Calculated properties

α-cristobalite SiO2(101) with 4.9 single silanols per nm², C atom (in C6H19N3Sb; bonded to 3 H and N; C-N 1.45 Å; one of 4 alike) of reacted Sb(NMe2)3 (turned into C6H19N3Sb (with H from the slab, on O)), coverage 0.61 per nm² | r2SCAN ΔSCF on r2SCAN+rVV10 geometries (remark: not checked against measurements; other products may be lower) | initial-state part of the C 1s shift (relative to C bonded to 3 H and N in gaseous Sb(NMe2)3): 0.89 eV